DFT results

Task: estimate the rev-vdW-DF2 result for O atom adsorbed on Ru(0001) at a F precoverage of 11.8 nm⁻² (surface cell area 1.02 nm²).
Answer: shortest bond from adsorbate O to surface Ru 1.96 Å